[r²SCAN+rVV10] methylated a-SiO2 representing SiOCH, with surface densities of 2.8 nm⁻² for Si-CH3 and 1.4 nm⁻² for OH, reaction C-H* + RuO4 → C-(RuO4·H)* at a full inhibitor layer of pivalic acid (bound by tBuCOOH + OH* → C5H9O2* + H2O; 0.7 per nm²), simulation cell cross-section 1.45 nm² (remark: not checked against measurements; one patch of a glass that a learned potential made; the slab may have a lower form): TS energy relative to separated reactants = 0.92 eV, E_a from the adsorbed state = 1.53 eV, change in transition-state energy due to the inhibitor (inhibited − uninhibited, most favorable site on each) = 0.14 eV, ΔE, separated reactants → adsorbed products = -0.83 eV
[r²SCAN ΔSCF on r²SCAN+rVV10 geometries] Ru(0001), with a quarter layer of O in hcp hollows (2×2), surface Ru atom (bonded to 9 Ru, and to O of the adsorbate; 1.2 Å below the adsorbate-free surface's top heavy atom) beside intact adsorbed iPrOH, coverage 0.99 per nm²: Ru 3d5/2 binding energy (referenced to the Fermi level, calibrated to one measured line) = 279.72 eV, Ru 3d5/2 chemical shift referenced to the substrate's own Ru 3d5/2 line = -0.28 eV, Ru 3d5/2 core-level shift excluding final-state screening, relative to the same line of the substrate = -0.24 eV, relaxation contribution to the Ru 3d5/2 chemical shift with respect to the substrate peak = -0.04 eV
[r2SCAN] F interstitial in an amorphous In-Zn mixed oxide (In:Zn = 1:3 by moles of metal), fluoride-type F with bonds of 2.00 Å to Zn and of 2.36 and 2.47 Å to In, defect in the -1 state (remark: a learned potential made the glass): ω_max of the defect (harmonic, host fixed) = 355 1/cm, atoms-in-molecules (AIM) charge on that fluorine atom = -0.82 e
[transition-state theory on r²SCAN+rVV10] amorphous InGaZnO4 film surface with an areal OH density of 6.9/nm², HfCl4 adsorbed on a full inhibitor layer of butanethiol (bound by BuSH + OH* → C4H9S* + H2O; 5.2 per nm²), less one molecule per cell,, simulation cell cross-section 1.16 nm² (remark: not checked against measurements; one patch of a glass that a learned potential made; the slab has a lower form; with estimated vibrations): Arrhenius parameter E_a of molecular desorption at 250 °C = 0.98 eV, log10 of the attempt frequency for molecular desorption in s⁻¹ at 250 °C = 19.0, 150 °C rate constant for desorption as the intact molecule, as log10(k/s⁻¹) = 7.4, 250 °C rate constant for desorption as the intact molecule, as log10(k/s⁻¹) = 9.6, 350 °C rate constant for desorption as the intact molecule, as log10(k/s⁻¹) = 11.1
[r²SCAN+rVV10] adsorbate-free Si(100) with buckled Si-Si dimers in a p(2×2) arrangement, Cl atom (bonded to Si of the surface; one of 2 alike) of reacted WOCl4 (split into Cl2OW (on Si) and 2 × Cl (on Si)), 0.85 nm⁻² coverage (remark: other products may be lower): adsorbate–substrate bond distance d(Cl–Si) = 2.07 Å, vertical offset Δz from the highest non-H atom of the pre-adsorption surface = 1.6 Å
[RPBE//rev-vdW-DF2] dissociation of adsorbed AlBrI into adsorbed AlI and Br on the Al/Sc-terminated Al3Sc(111) surface (remark: this method puts whole depositions too far uphill): energy of reaction with all species adsorbed separately = -0.17 eV
[optB88-vdW//rev-vdW-DF2] *SiI3N(CH3)2 → *SiI2N(CH3)2 + *I on Mo3Si(110) (Si-terminated) (remark: not checked against measurements; an adsorbate has partly split): energy of reaction with all species adsorbed separately = -1.47 eV
[PBEsol on r²SCAN+rVV10 geometries] vacancy of oxygen at the 180-degree domain wall on (010) in polar orthorhombic (Pca21) HfO2, with the tetragonal pattern kept and the polar layers in register, at -1% biaxial strain across the polar axis, charge +2, defect at (0.25, 0.75, 0.25) of the non-polar parent's cell, 3-fold O site, one defect per 53 Å² of wall, wall moving with oxygen staying in its cation tetrahedron (remark: not checked against measurements; the wall slides freely from some places; uncorrected for its images' field, which can attract the wall): overall activation energy for the domain wall to cross the defect, easier direction = 0.773 eV, overall migration barrier of the domain wall past the defect in the harder direction = 0.794 eV